[DD-PBE0 on HSE06 geometries] beta-Ga2O3 [C2/m], N on O's site next to Zn on Ga's site, charge +3, spin 1/2, on the Ga site with 4 O at a mean 1.84 Å and the O site with 3 Ga at a mean 1.91 Å, about Cs symmetry, nucleus: Zn with 3 O at 1.85 to 1.92 Å, part of the defect, 2.35 Å from the atom with the most spin (remark: the isotropic part lacks core polarization): isotropic ⁶⁷Zn hyperfine coupling a = -7.05 MHz, axial ⁶⁷Zn hyperfine coupling b (A∥ = a + 2b) = 2.70 MHz
[DD-PBE0 on HSE06 geometries] zinc monoxide, Os_Zn, charge +1, spin 3/2, about Cs symmetry, nucleus: Zn with 4 O at 1.95 to 1.97 Å, 3.53 Å from the atom with the most spin, mean of 2 alike (remark: the ground state is unsure; the isotropic part lacks core polarization): isotropic ⁶⁷Zn hyperfine coupling a = 3.24 MHz, axial ⁶⁷Zn hyperfine coupling b (A∥ = a + 2b) = 0.23 MHz
[r2SCAN on HSE06 geometries] α-Al2O3 [R-3c], Ge on Al's site next to Zn on Al's site, charge -1, spin 1/2, about C3 symmetry, nucleus: Zn with 6 O at 1.93 to 2.22 Å, part of the defect, 2.8 Å from the atom with the most spin (remark: this charge is never the stable one; the isotropic part lacks core polarization): isotropic ⁶⁷Zn hyperfine coupling a = -1.14 MHz, axial ⁶⁷Zn hyperfine coupling b (A∥ = a + 2b) = 0.09 MHz
[r2SCAN on HSE06 geometries] gallium monoarsenide, Zn_Ga-v_As, charge -1, spin 1/2, about Cs symmetry, nucleus: Zn with 3 As at 2.39 to 2.40 Å, part of the defect, 4.12 Å from the atom with the most spin (remark: this charge is never the stable one; the isotropic part lacks core polarization): isotropic ⁶⁷Zn hyperfine coupling a = -0.29 MHz, axial ⁶⁷Zn hyperfine coupling b (A∥ = a + 2b) = 0.03 MHz
[PBEsol on HSE06 geometries] bixbyite In2O3 [Ia-3], N on O's site next to Zn on In's site, charge +1, spin 1/2, on the In site with 6 O at a mean 2.19 Å, about C1 symmetry, nucleus: Zn with 5 O at 2.02 to 2.15 Å, part of the defect, 2.34 Å from the atom with the most spin (remark: the isotropic part lacks core polarization): isotropic ⁶⁷Zn hyperfine coupling a = -14.1 MHz, axial ⁶⁷Zn hyperfine coupling b (A∥ = a + 2b) = -2.95 MHz
[PBEsol on HSE06 geometries] IGZO (InGaZnO₄) [P2/m, No. 10], Tc atom occupying a Ga lattice site, Ga and Zn ordered in rows, charge +1, spin 3/2, about Cs symmetry, nucleus: Zn with 4 O at 1.96 to 2.02 Å, 3.41 Å from the atom with the most spin, mean of 2 alike (remark: the isotropic part lacks core polarization): isotropic ⁶⁷Zn hyperfine coupling a = 7.49 MHz, axial ⁶⁷Zn hyperfine coupling b (A∥ = a + 2b) = 0.37 MHz
[PBEsol on HSE06 geometries] wurtzite AlN [P63mc], Li on Al's site next to Zn on Al's site, charge -1, spin 1, about Cs symmetry, nucleus: Zn with 4 N at 1.98 to 2.04 Å, part of the defect, 3.16 Å from the atom with the most spin (remark: the isotropic part lacks core polarization): isotropic ⁶⁷Zn hyperfine coupling a = -9.07 MHz, axial ⁶⁷Zn hyperfine coupling b (A∥ = a + 2b) = -2.78 MHz